Compound, Space group, System, Theory, Remark, Result
nisbite (nickel diantimonide), -, "biaxial ε∥ = +1.2%, (001) plane", MACE-MPA-0 (machine-learned potential), -, "energy relative to the unstrained cell 2.597 meV/atom; mean in-plane stress, positive in tension 1.532 GPa"
monoclinic LiCu3Al4O8, C2, "biaxial ε∥ = -1.5%, (010) plane", DFT (r2SCAN), doubtful, hole mass (harmonic mean over directions) 6.670 m_e
monoclinic GaAl5Sb3As3, Pm, uniaxial [001] strain of +0.5%, HSE06@PBE, -, calculated smallest direct gap 1.177 eV
monoclinic Ti2SiGe, P2/m, "biaxially strained by +3% in the (001) plane, cell otherwise fixed", PET-OMAD-S (machine-learned potential), -, "energy relative to the unstrained cell 25.02 meV/atom; mean in-plane stress, positive in tension 8.437 GPa"
rhombohedral HfSnO4, R-3m, -, DFT (PBEsol), -, volume 10.8 Å³/atom
Na2MnCl4, Pbam, spins ferromagnetic, DFT (PBE), -, largest spin moment on one atom 4.359 μB
monoclinic Nb2TiVO8, C2/m, -, DFT (PBE), -, magnetic moment 0.22 μB/atom
cubic Mg3MnNi2, Fd-3m, -, DFT (PBE), -, formation energy -0.15 eV/atom
Ni2Cu3Al, Pm, +2.4% biaxial strain in the (001) plane, DFT (PBEsol), -, density of states within about 0.4 eV of the Fermi level 0.784 states/eV per atom; spin polarisation near the Fermi level -24.16 %; largest spin moment on one atom 0.359 μB
tetragonal In2ScAlO6, P4/mmm, same cell size and shape as La2ScAlO6, PW91, -, density of states within about 0.2 eV of the Fermi level 0.399 states/eV per atom
trigonal Ga3PAsSb, P3m1, same cell size and shape as In3PAsSb, DFT (PBEsol), without LO-TO splitting, highest zone-center phonon 268 cm-1
lacunar spinel Mo4GaSe8, -, "biaxial ε∥ = +1.2%, (110) plane", DFT (PBEsol), doubtful, density of states within about 0.4 eV of the Fermi level 0.352 states/eV per atom; spin polarisation near the Fermi level -20.91 %